Calculated properties

When Al(N(CH3)2)2(ads) on RuAl(110) terminated by a mixed Al/Ru layer is calculated with r2SCAN+rVV10//rev-vdW-DF2 (remark: the same calculation in rev-vdW-DF2 missed its lab check; the slab's lower magnetic state isn't used), the formation energy taking Al(s), CH4(g), NH3(g) and H2(g) as the reference states is 1.32 eV.
When SiH3SiH2SiH2 adsorbed on Si-terminated Mo3Si(110) precovered with 8.9 Cl per nm² (supercell area of 1.35 nm²) is calculated with rev-vdW-DF2 (remark: this method missed its lab check on clean surfaces; the surface itself rearranges; the layer rearranges into a higher form than its reference, and a lower one may exist; an adsorbed state may be short-lived), the ΔE_form (ref. SiH4(g) and H2(g)) is 0.24 eV.